Simulation summary

HSE06+SOC run on Ca5GeSe6 in C2/m, positive charge carriers (holes) finished: S (600 K, doping 1e+18 cm⁻³) = 723 μV/K, S (600 K, doping 1e+19 cm⁻³) = 525 μV/K, S (600 K, doping 1e+20 cm⁻³) = 328 μV/K, S (600 K, doping 1e+21 cm⁻³) = 141 μV/K
r²SCAN+SOC run on orthorhombic silicon diselenide in Ibam, electrons in the conduction band finished: S (600 K, doping 1e+18 cm⁻³) = -548 μV/K, S (600 K, doping 1e+19 cm⁻³) = -351 μV/K, S (600 K, doping 1e+20 cm⁻³) = -168 μV/K, S (600 K, doping 1e+21 cm⁻³) = -59 μV/K
r²SCAN+SOC run on CuSi2P3 in Cc, electrons in the conduction band (remark: The undoped crystal's own electrons and holes change the coefficient by 10 μV/K or more up to 10¹⁸ per cm³ at 600 K and up to 10¹⁹ at 900 K, and the second set's often at heavier doping and lower temperature too. Those values hang on the gap, and on giving electrons and holes the same relaxation time. r2SCAN usually makes a gap too narrow. HSE06 gives these bands a gap of 0.98 eV) finished: S (600 K, doping 1e+18 cm⁻³) = -398 μV/K, S (600 K, doping 1e+19 cm⁻³) = -378 μV/K, S (600 K, doping 1e+20 cm⁻³) = -202 μV/K, S (600 K, doping 1e+21 cm⁻³) = -74 μV/K
HSE06+SOC run on AgB3O5 in Pna21, electrons finished: S (600 K, doping 1e+18 cm⁻³) = -577 μV/K, S (600 K, doping 1e+19 cm⁻³) = -380 μV/K, S (600 K, doping 1e+20 cm⁻³) = -192 μV/K, S (600 K, doping 1e+21 cm⁻³) = -62 μV/K
HSE06+SOC run on CaInNbO5 in C2/c, electrons in the conduction band finished: S (600 K, doping 1e+18 cm⁻³) = -542 μV/K, S (600 K, doping 1e+19 cm⁻³) = -347 μV/K, S (600 K, doping 1e+20 cm⁻³) = -175 μV/K, S (600 K, doping 1e+21 cm⁻³) = -104 μV/K
HSE06+SOC run on KB21H18 in C2, electrons in the conduction band finished: S (600 K, doping 1e+18 cm⁻³) = -731 μV/K, S (600 K, doping 1e+19 cm⁻³) = -532 μV/K, S (600 K, doping 1e+20 cm⁻³) = -333 μV/K, S (600 K, doping 1e+21 cm⁻³) = -130 μV/K
HSE06+SOC run on Bi2SeS2 in Immm, electrons in the conduction band finished: S (600 K, doping 1e+18 cm⁻³) = -326 μV/K, S (600 K, doping 1e+19 cm⁻³) = -300 μV/K, S (600 K, doping 1e+20 cm⁻³) = -145 μV/K, S (600 K, doping 1e+21 cm⁻³) = -52 μV/K
HSE06+SOC run on ordered Ga0.25Al0.75Sb in P-43m, positive charge carriers (holes) finished: S (600 K, doping 1e+18 cm⁻³) = 519 μV/K, S (600 K, doping 1e+19 cm⁻³) = 324 μV/K, S (600 K, doping 1e+20 cm⁻³) = 150 μV/K, S (600 K, doping 1e+21 cm⁻³) = 52 μV/K
r²SCAN+SOC run on ordered Hg0.25Cd0.75O in Pmn2_1, electrons in the conduction band (remark: The undoped crystal's own electrons and holes change the coefficient by 10 μV/K or more up to 10¹⁹ per cm³ at 300 K, up to 10¹⁹ at 600 K and up to 10¹⁹ at 900 K, and the second set's often at heavier doping and lower temperature too. Those values hang on the gap, and on giving electrons and holes the same relaxation time. r2SCAN usually makes a gap too narrow. HSE06 gives these bands a gap of 0.56 eV) finished: S (600 K, doping 1e+18 cm⁻³) = -70 μV/K, S (600 K, doping 1e+19 cm⁻³) = -78 μV/K, S (600 K, doping 1e+20 cm⁻³) = -59 μV/K
HSE06+SOC run on SrO3 in Aea2, electrons in the conduction band finished: S (600 K, doping 1e+18 cm⁻³) = -608 μV/K, S (600 K, doping 1e+19 cm⁻³) = -411 μV/K, S (600 K, doping 1e+20 cm⁻³) = -221 μV/K, S (600 K, doping 1e+21 cm⁻³) = -86 μV/K
HSE06+SOC run on ZnScGaO4 in R3m, electrons finished: S (600 K, doping 1e+18 cm⁻³) = -456 μV/K, S (600 K, doping 1e+19 cm⁻³) = -262 μV/K, S (600 K, doping 1e+20 cm⁻³) = -100 μV/K
r²SCAN+SOC run on ScAlCO in R-3m, electrons in the conduction band (remark: The undoped crystal's own electrons and holes change the coefficient by 10 μV/K or more up to 10¹⁸ per cm³ at 600 K and up to 10¹⁹ at 900 K, and the second set's often at heavier doping and lower temperature too. Those values hang on the gap, and on giving electrons and holes the same relaxation time. r2SCAN usually makes a gap too narrow. HSE06 gives these bands a gap of 1.18 eV) finished: S (600 K, doping 1e+18 cm⁻³) = -506 μV/K, S (600 K, doping 1e+19 cm⁻³) = -441 μV/K, S (600 K, doping 1e+20 cm⁻³) = -249 μV/K, S (600 K, doping 1e+21 cm⁻³) = -80 μV/K
HSE06+SOC run on ordered Mg0.5Zn0.5Se0.5S0.5 in P3m1, positive charge carriers (holes) finished: S (600 K, doping 1e+18 cm⁻³) = 627 μV/K, S (600 K, doping 1e+19 cm⁻³) = 430 μV/K, S (600 K, doping 1e+20 cm⁻³) = 245 μV/K, S (600 K, doping 1e+21 cm⁻³) = 108 μV/K
HSE06+SOC run on Sc3GaC in Pm-3m, electrons in the conduction band finished: S (600 K, doping 1e+18 cm⁻³) = -26 μV/K, S (600 K, doping 1e+19 cm⁻³) = -29 μV/K, S (600 K, doping 1e+20 cm⁻³) = -45 μV/K, S (600 K, doping 1e+21 cm⁻³) = -62 μV/K
r²SCAN+SOC run on Rh2MoO6 in P4_2/mnm, positive charge carriers (holes) (remark: The undoped crystal's own electrons and holes change the coefficient by 10 μV/K or more up to 10²¹ per cm³ at 300 K, up to 10²¹ at 600 K and up to 10²¹ at 900 K, and the second set's often at heavier doping and lower temperature too. Those values, of which some even have their sign reversed, hang on the overlap, and on giving electrons and holes the same relaxation time. r2SCAN can close a real gap. HSE06 gives these bands a gap of 0.63 eV) finished: S (600 K, doping 1e+18 cm⁻³) = -6 μV/K, S (600 K, doping 1e+19 cm⁻³) = -6 μV/K, S (600 K, doping 1e+20 cm⁻³) = -3 μV/K, S (600 K, doping 1e+21 cm⁻³) = 18 μV/K
HSE06+SOC run on orthorhombic tin selenide in Pnma, electrons in the conduction band finished: S (600 K, doping 1e+18 cm⁻³) = -490 μV/K, S (600 K, doping 1e+19 cm⁻³) = -299 μV/K, S (600 K, doping 1e+20 cm⁻³) = -166 μV/K, S (600 K, doping 1e+21 cm⁻³) = -69 μV/K
r²SCAN+SOC run on CaAl2C2 in P-3m1, positive charge carriers (holes) (remark: The undoped crystal's own electrons and holes change the coefficient by 10 μV/K or more up to 10¹⁸ per cm³ at 900 K, and the second set's often at heavier doping and lower temperature too. Those values hang on the gap, and on giving electrons and holes the same relaxation time. r2SCAN usually makes a gap too narrow. HSE06 gives these bands a gap of 1.59 eV) finished: S (600 K, doping 1e+18 cm⁻³) = 688 μV/K, S (600 K, doping 1e+19 cm⁻³) = 490 μV/K, S (600 K, doping 1e+20 cm⁻³) = 298 μV/K, S (600 K, doping 1e+21 cm⁻³) = 134 μV/K
HSE06+SOC run on LaY2N3 in C2/m, electrons in the conduction band finished: S (600 K, doping 1e+18 cm⁻³) = -538 μV/K, S (600 K, doping 1e+19 cm⁻³) = -342 μV/K, S (600 K, doping 1e+20 cm⁻³) = -160 μV/K, S (600 K, doping 1e+21 cm⁻³) = -44 μV/K
HSE06+SOC run on sulvanite-type copper vanadium telluride, positive charge carriers (holes) finished: S (600 K, doping 1e+18 cm⁻³) = 553 μV/K, S (600 K, doping 1e+19 cm⁻³) = 357 μV/K, S (600 K, doping 1e+20 cm⁻³) = 180 μV/K, S (600 K, doping 1e+21 cm⁻³) = 68 μV/K
HSE06+SOC run on Ca4Sb2Te in I-42d, holes finished: S (600 K, doping 1e+18 cm⁻³) = 485 μV/K, S (600 K, doping 1e+19 cm⁻³) = 294 μV/K, S (600 K, doping 1e+20 cm⁻³) = 139 μV/K, S (600 K, doping 1e+21 cm⁻³) = 39 μV/K
r²SCAN+SOC run on Sr3Y2O6 in I4/mmm, electrons in the conduction band finished: S (600 K, doping 1e+18 cm⁻³) = -471 μV/K, S (600 K, doping 1e+19 cm⁻³) = -277 μV/K, S (600 K, doping 1e+20 cm⁻³) = -111 μV/K
r²SCAN+SOC run on Cs2PtH4 in P4_2/mnm, electrons in the conduction band finished: S (600 K, doping 1e+18 cm⁻³) = -763 μV/K, S (600 K, doping 1e+19 cm⁻³) = -565 μV/K, S (600 K, doping 1e+20 cm⁻³) = -367 μV/K, S (600 K, doping 1e+21 cm⁻³) = -173 μV/K
r²SCAN+SOC run on K2CuTaSe4 in Fddd, positive charge carriers (holes) finished: S (600 K, doping 1e+18 cm⁻³) = 737 μV/K, S (600 K, doping 1e+19 cm⁻³) = 539 μV/K, S (600 K, doping 1e+20 cm⁻³) = 342 μV/K, S (600 K, doping 1e+21 cm⁻³) = 156 μV/K
HSE06+SOC run on Ba2MgSbAs in Cmc2_1, positive charge carriers (holes) finished: S (600 K, doping 1e+18 cm⁻³) = 560 μV/K, S (600 K, doping 1e+19 cm⁻³) = 365 μV/K, S (600 K, doping 1e+20 cm⁻³) = 186 μV/K, S (600 K, doping 1e+21 cm⁻³) = 57 μV/K
r²SCAN+SOC run on ordered ZnSnSb0.5As1.5 in C2, electrons in the conduction band (remark: The undoped crystal's own electrons and holes change the coefficient by 10 μV/K or more up to 10¹⁸ per cm³ at 600 K and up to 10¹⁹ at 900 K, and the second set's often at heavier doping and lower temperature too. Those values hang on the gap, and on giving electrons and holes the same relaxation time. r2SCAN usually makes a gap too narrow. HSE06 gives these bands a gap of 0.46 eV) finished: S (600 K, doping 1e+18 cm⁻³) = -126 μV/K, S (600 K, doping 1e+19 cm⁻³) = -126 μV/K, S (600 K, doping 1e+20 cm⁻³) = -104 μV/K
r²SCAN+SOC run on ordered CuGaSe1.5S0.5 in C2, positive charge carriers (holes) (remark: The undoped crystal's own electrons and holes change the coefficient by 10 μV/K or more up to 10¹⁸ per cm³ at 900 K, and the second set's often at heavier doping and lower temperature too. Those values hang on the gap, and on giving electrons and holes the same relaxation time. r2SCAN usually makes a gap too narrow. HSE06 gives these bands a gap of 1.51 eV) finished: S (600 K, doping 1e+18 cm⁻³) = 630 μV/K, S (600 K, doping 1e+19 cm⁻³) = 436 μV/K, S (600 K, doping 1e+20 cm⁻³) = 258 μV/K, S (600 K, doping 1e+21 cm⁻³) = 124 μV/K
r²SCAN+SOC run on ordered Hg0.25Zn0.75S in Pmn2_1, electrons in the conduction band finished: S (600 K, doping 1e+18 cm⁻³) = -365 μV/K, S (600 K, doping 1e+19 cm⁻³) = -180 μV/K, S (600 K, doping 1e+20 cm⁻³) = -58 μV/K
r²SCAN+SOC run on clinopyroxene-type lithium metavanadate, positive charge carriers (holes) (remark: The holes are so heavy that they may hop rather than move in bands, which the calculation assumes) finished: S (600 K, doping 1e+18 cm⁻³) = 826 μV/K, S (600 K, doping 1e+19 cm⁻³) = 628 μV/K, S (600 K, doping 1e+20 cm⁻³) = 430 μV/K, S (600 K, doping 1e+21 cm⁻³) = 231 μV/K
HSE06+SOC run on MgGe2O5 in P-1, electrons in the conduction band finished: S (600 K, doping 1e+18 cm⁻³) = -444 μV/K, S (600 K, doping 1e+19 cm⁻³) = -251 μV/K, S (600 K, doping 1e+20 cm⁻³) = -92 μV/K
r²SCAN+SOC run on wurtz-stannite AgCd2GaSe4, electrons in the conduction band finished: S (600 K, doping 1e+18 cm⁻³) = -299 μV/K, S (600 K, doping 1e+19 cm⁻³) = -129 μV/K
HSE06+SOC run on Y2SeS2 in Immm, positive charge carriers (holes) finished: S (600 K, doping 1e+18 cm⁻³) = 658 μV/K, S (600 K, doping 1e+19 cm⁻³) = 460 μV/K, S (600 K, doping 1e+20 cm⁻³) = 268 μV/K, S (600 K, doping 1e+21 cm⁻³) = 114 μV/K
r²SCAN+SOC run on Sr5Sn2P6 in Pbam, electrons (remark: The undoped crystal's own electrons and holes change the coefficient by 10 μV/K or more up to 10¹⁸ per cm³ at 900 K, and the second set's often at heavier doping and lower temperature too. Those values hang on the gap, and on giving electrons and holes the same relaxation time. r2SCAN usually makes a gap too narrow. HSE06 gives these bands a gap of 1.02 eV) finished: S (600 K, doping 1e+18 cm⁻³) = -444 μV/K, S (600 K, doping 1e+19 cm⁻³) = -261 μV/K, S (600 K, doping 1e+20 cm⁻³) = -128 μV/K